Computed values

thermal ALD of Al3Ta on Al-terminated Al3Ta(110) from TaF5, then AlH(CH3)2, doses: 10 Pa for 2 s then 100 Pa for 10 s, with 5 s purges | a mean-field microkinetic model on optB88-vdW//rev-vdW-DF2 (worse than guessing on published processes) (remark: this model missed its lab check; the cycles deposit an excess of the co-reactant's metal, off the film's composition; the amount may depend on the film's assumed reach; the co-reactant alone keeps depositing its own metal; the outcome rests on a by-product's vapour pressure, which is very unsure) | net Al atom uptake per ALD cycle at 300 °C: 52 atoms/nm² | net Ta atom uptake per ALD cycle at 300 °C: 5.3 atoms/nm²